Calculated properties

Within HISS, a stack of SiO2 on the polar faces of 4H-SiC (model 4) (interface 1, the Si face, (0001), of 4H-SiC against SiO2) (remark: one small model of the interface; the same calculation in HSE06 missed its lab check) is found to have a valence band offset (VBM of 4H-SiC less that of amorphous SiO2) of 2.88 eV and a conduction band offset (CBM of amorphous SiO2 less that of 4H-SiC) of 1.99 eV.